Calculated properties

Crystal, Space group, Theory, Frequency of the strongest IR mode [cm-1], Band strength A of the most intense IR absorption [km/mol], ΣI_IR [km/mol], Highest polar longitudinal optical phonon frequency [cm-1]
AuO, P21/c, r2SCAN, 634, 277, 578, 666